crystal & method & remark & result \\
\hline
I41/amd BaCu2O2(001) on P4/nmm LaCuOSe(102) & r²SCAN+rVV10 with HSE06 band edges & - & valence-band edge of BaCu2O2 above that of LaCuOSe -0.726 eV; conduction-band edge of BaCu2O2 above that of LaCuOSe -0.766 eV \\
NaAlF4(010)/Zn2SnO4(100) [spinel (110)] heterojunction & r²SCAN+rVV10 with HSE06 band edges & - & valence-band edge of NaAlF4 above that of Zn2SnO4 -2.74 eV; conduction-band edge of NaAlF4 above that of Zn2SnO4 3.74 eV \\
Pna21 MgGeN2(010) on P63mc AlN(11-20) & r²SCAN+rVV10 with HSE06 band edges & - & valence-band edge of MgGeN2 above that of AlN 0.0178 eV; conduction-band edge of MgGeN2 above that of AlN -1.46 eV \\
rhombohedral MoS2(0001)/BeO(0001)B heterojunction, lattice match 2 & r²SCAN+rVV10 with HSE06 band edges & - & valence-band edge of MoS2 above that of BeO 1.94 eV; conduction-band edge of MoS2 above that of BeO -6.24 eV \\
InGaO3(0001)/Si2N2O(100) heterojunction & r²SCAN+rVV10 with HSE06 band edges & - & valence-band edge of InGaO3 above that of Si2N2O -1.38 eV; conduction-band edge of InGaO3 above that of Si2N2O -4.73 eV \\
AlP(110)/ZnSnF6(01-12) heterojunction & r²SCAN+rVV10 with HSE06 band edges & - & valence-band edge of AlP above that of ZnSnF6 4.33 eV; conduction-band edge of AlP above that of ZnSnF6 0.272 eV \\
RuSb2(010)/MgO(100) heterojunction, lattice match 2 & r²SCAN+rVV10 with HSE06 band edges & - & valence-band edge of RuSb2 above that of MgO 1.34 eV; conduction-band edge of RuSb2 above that of MgO -4.84 eV \\
ZnSe(110)/CdZnTe2(100) [zincblende (110)] heterojunction & r²SCAN+rVV10 with HSE06 band edges & - & valence-band edge of ZnSe above that of CdZnTe2 -0.864 eV; conduction-band edge of ZnSe above that of CdZnTe2 -0.0518 eV \\
GdGaO3(100)/NaBr(110) heterojunction & r²SCAN+rVV10 with HSE06 band edges & 4f levels left out & valence-band edge of GdGaO3 above that of NaBr -1.11 eV; conduction-band edge of GdGaO3 above that of NaBr -0.622 eV \\
P(010)/trigonal Si3N4(10-10) heterojunction & r²SCAN+rVV10 with HSE06 band edges & - & valence-band edge of P above that of Si3N4 1.19 eV; conduction-band edge of P above that of Si3N4 -4.56 eV \\
SnF4(001)/InGaAs2(001) [zincblende (100)] heterojunction & r²SCAN+rVV10 with HSE06 band edges & - & valence-band edge of SnF4 above that of InGaAs2 -5.37 eV; conduction-band edge of SnF4 above that of InGaAs2 -0.385 eV \\
P-4m2 AlInAs2(001) [zincblende (100)] on Pnnm FeAs2(101) & r²SCAN+rVV10 with HSE06 band edges & - & valence-band edge of AlInAs2 above that of FeAs2 -0.357 eV; conduction-band edge of AlInAs2 above that of FeAs2 -0.283 eV \\
I41/a HfGeO4(112) on I41/amd HfSiO4(100) & r²SCAN+rVV10 with HSE06 band edges & - & valence-band edge of HfGeO4 above that of HfSiO4 0.455 eV; conduction-band edge of HfGeO4 above that of HfSiO4 -0.592 eV \\
I41/amd TbAsO4(100) on I-42d CuGaS2(101) & r²SCAN+rVV10 with HSE06 band edges & 4f levels left out & valence-band edge of TbAsO4 above that of CuGaS2 -3.64 eV; conduction-band edge of TbAsO4 above that of CuGaS2 0.174 eV \\
rhombohedral BaTiO3(11-20)/CuInS2(110) heterojunction & r²SCAN+rVV10 with HSE06 band edges & - & valence-band edge of BaTiO3 above that of CuInS2 -2.47 eV; conduction-band edge of BaTiO3 above that of CuInS2 0.00987 eV \\
KDyS2(0001)/Ag3PSe4(010) heterojunction & r²SCAN+rVV10 with HSE06 band edges & 4f levels left out & valence-band edge of KDyS2 above that of Ag3PSe4 1.17 eV; conduction-band edge of KDyS2 above that of Ag3PSe4 3.00 eV \\
BaGeF6(11-20)/GeSe(100) heterojunction & r²SCAN+rVV10 with HSE06 band edges & - & valence-band edge of BaGeF6 above that of GeSe -5.91 eV; conduction-band edge of BaGeF6 above that of GeSe 1.31 eV \\
I4/mmm SrO2(001) on P-3m1 Sm2O2S(0001) & r²SCAN+rVV10 with HSE06 band edges & 4f levels left out & valence-band edge of SrO2 above that of Sm2O2S -0.394 eV; conduction-band edge of SrO2 above that of Sm2O2S 0.377 eV \\
Fm-3m Rb2PtCl6(110) on F-43m GaAs(110) & r²SCAN+rVV10 with HSE06 band edges & - & valence-band edge of Rb2PtCl6 above that of GaAs -1.60 eV; conduction-band edge of Rb2PtCl6 above that of GaAs 0.110 eV \\
Fm-3m MgO(100) on Cmc21 BaZnF4(010) & r²SCAN+rVV10 with HSE06 band edges & - & valence-band edge of MgO above that of BaZnF4 3.18 eV; conduction-band edge of MgO above that of BaZnF4 2.71 eV \\
Pnma CaSc2O4(001) on P-3m1 ZrSe2(0001) & r²SCAN+rVV10 with HSE06 band edges & - & valence-band edge of CaSc2O4 above that of ZrSe2 -0.934 eV; conduction-band edge of CaSc2O4 above that of ZrSe2 3.42 eV \\
SrF2(110)/InGaP2(100) [zincblende (110)] heterojunction, lattice match 3 & r²SCAN+rVV10 with HSE06 band edges & - & valence-band edge of SrF2 above that of InGaP2 -4.65 eV; conduction-band edge of SrF2 above that of InGaP2 2.64 eV \\
LiF(100)/MgMoN2(10-14) heterojunction, lattice match 2 & r²SCAN+rVV10 with HSE06 band edges & - & valence-band edge of LiF above that of MgMoN2 -6.69 eV; conduction-band edge of LiF above that of MgMoN2 3.88 eV \\
ZnIn2Se4(100)/PbZrO3(001) heterojunction & r²SCAN+rVV10 with HSE06 band edges & - & valence-band edge of ZnIn2Se4 above that of PbZrO3 -0.983 eV; conduction-band edge of ZnIn2Se4 above that of PbZrO3 -2.70 eV \\
Fm-3m Na2O(110) on Fm-3m PbS(100) & r²SCAN+rVV10 with HSE06 band edges & - & valence-band edge of Na2O above that of PbS -1.91 eV; conduction-band edge of Na2O above that of PbS 1.24 eV \\
Pnma SrV2O6(100) on R-3m Ca2AsI(0001) & r²SCAN+rVV10 with HSE06 band edges & - & valence-band edge of SrV2O6 above that of Ca2AsI -3.52 eV; conduction-band edge of SrV2O6 above that of Ca2AsI -1.42 eV \\
InNbO4(110)/InAs(110) heterojunction & r²SCAN+rVV10 with HSE06 band edges & - & valence-band edge of InNbO4 above that of InAs -2.86 eV; conduction-band edge of InNbO4 above that of InAs 1.72 eV \\
NaN3(11-20)/CsCuO(110) heterojunction & r²SCAN+rVV10 with HSE06 band edges & - & valence-band edge of NaN3 above that of CsCuO -2.30 eV; conduction-band edge of NaN3 above that of CsCuO 0.751 eV \\
cubic C(110)/ScNbO4(110) heterojunction, lattice match 3 & r²SCAN+rVV10 with HSE06 band edges & - & valence-band edge of C above that of ScNbO4 2.23 eV; conduction-band edge of C above that of ScNbO4 2.39 eV \\
BeSiN2(010)/AlF3(11-20) heterojunction, lattice match 2 & r²SCAN+rVV10 with HSE06 band edges & - & valence-band edge of BeSiN2 above that of AlF3 5.09 eV; conduction-band edge of BeSiN2 above that of AlF3 0.849 eV \\
4H SiC(0001)A/Cu2O(111) heterojunction & r²SCAN+rVV10 with HSE06 band edges & - & valence-band edge of SiC above that of Cu2O -0.243 eV; conduction-band edge of SiC above that of Cu2O 0.946 eV \\
RbCl(100)/MoSe2(0001) heterojunction & r²SCAN+rVV10 with HSE06 band edges & - & valence-band edge of RbCl above that of MoSe2 -1.93 eV; conduction-band edge of RbCl above that of MoSe2 2.96 eV \\